(100)-oriented LiF surface, ligand transfer F* + PCl3 → Cl* + PFCl2, which hands Cl to a top Li atom (originally bonded to 5 F), 1.18 nm² surface cell by rev-vdW-DF2//r²SCAN+rVV10 (remark: not checked against measurements; the product has a lower form) → reaction energy ΔE = E(separated products) − E(separated reactants) 1.58 eV
Co(EtCp) adsorbed on Co/Si-terminated CoSi2(110) by rev-vdW-DF2 (remark: this method missed its lab check) → ΔEf (vs. Co(s), CH4(g), H2(g)) 5.17 eV
gas-phase dissociative ionization e⁻ + PMe2(tBu) → PMe(tBu) + CH3⁺ + 2 e⁻ by CCSD(T)//ωB97X-D3(BJ) (remark: not checked against measurements) → thermochemical threshold at 0 K 12.92 eV
surface dissociation step SiH2F2* + * → SiHF2* + H* on Si/Ti-terminated Ti5Si3(0001) by RPBE//rev-vdW-DF2 (remark: not checked against measurements; the program warned about an electronic state) → ΔEr (each adsorbed species calculated separately) -0.81 eV
tantalum disilicide (TaSi2) (P6222), rhenium diffusion via vacancies, replacing tantalum, with a tantalum-site vacancy as its partner by r²SCAN (remark: not checked against measurements; an upper bound; activation energies built on it missed their lab check) → migration energy along [001] 5.97 eV, upper bound on the barrier to 3D long-range migration, Em 6.17 eV, energy of the highest solute–vacancy exchange transition state above the lowest-energy solute–vacancy pair 5.71 eV
the gas-phase abstraction BBr3 + GeH3 → BBr2 + GeH3Br by PW6B95-D3(BJ)//ωB97X-D3(BJ) (remark: the same calculation in ωB97M-V missed its lab check on activation energies; the saddle lies below the separated products) → H(TS) − H(separated reactants) at 298 K on the doublet (S = 1/2) surface 54.8 kJ/mol
O vacancy near the amorphous Al2O3/amorphous SiO2 interface, 6.1 Å into the amorphous SiO2 from interface 1, total charge 0, reaction: among the atoms of Si-Si + HF, a step that breaks F-H and forms Si-H and Si-F by r²SCAN+rVV10 (remark: one path at one site in one model; may include a change elsewhere in the stack; not checked against measurements) → FS energy referenced to the separated reactants, neutral site and gas-phase HF -4.53 eV
α-cristobalite SiO2(101) surface with 4.9 OCH3 groups per nm², etch step (*O)3Si(OCH3) + HF(g) + HF(g) → (*O)3SiF + CH3OH(g) + HF(g) (HF replacing OCH3, with a second HF as the proton's relay), 1.63 nm² surface cell by HSE06-D3(BJ)//r²SCAN+rVV10 with a ωB97M-V cluster correction (remark: not checked against measurements) → total adsorption energy of the two co-adsorbed reactants (negative for exothermic adsorption) -0.89 eV, reaction energy ΔEr (free reactants → free products) -0.25 eV, final-state energy relative to the separated reactants (products still adsorbed) -1.29 eV, energy cost of releasing both volatile products from the surface into the gas phase 1.04 eV
hydrolysis of the Si–O bond in Si(OH)3-OAl(OH)2(H2O) (aluminum silicate cluster model) by water in aqueous solution, associative reaction in pure water with 3 more waters included explicitly by PBE0-D3(BJ)/SMD//B3LYP-D4 (remark: this method missed its lab check; includes the metal's uptake of water; the metal may hold too few waters; forms with a further bridge, which can be much lower, were left out) → Gibbs free energy change from the separated reactants to the product complex at 25 °C -10.4 kJ/mol
zinc-blende gallium arsenide (F-43m), oxygen interstitial, charge -2, Td symmetry, atom: the defect's O, with 4 Ga as neighbours by r²SCAN → Einstein wavenumber ν̃_E in the stiffest direction with the remaining atoms held fixed 379 cm⁻¹, Einstein wavenumber along the intermediate principal axis (all other atoms fixed) 378 cm⁻¹, lowest principal Einstein frequency of the atom with the rest of the lattice held fixed 377 cm⁻¹
gaseous InMe2F, name: fluorodimethylindium by binary-encounter-Bethe (BEB) theory on G0W0 levels//ωB97X-D3(BJ) (remark: not checked against measurements) → Maxwellian EII rate coefficient at kT_e = 2 eV 1.9e-16 m³/s, Maxwellian EII rate coefficient at kT_e = 3 eV 1.8e-15 m³/s, Maxwellian EII rate coefficient at kT_e = 5 eV 1.3e-14 m³/s, Maxwellian EII rate coefficient at kT_e = 10 eV 7.3e-14 m³/s
AlP:Sn (F-43m, [Sn] = 1.5×10²¹ cm⁻³, 6.25% of the Al sublattice), without spin-orbit coupling, periodic arrangement of neutral dopant atoms, undoped bulk r2SCAN cell dimensions by HSE06 on r²SCAN geometries (remark: not checked against measurements) → free electrons per dopant 1, theoretical host Eg without dopants 2.284 eV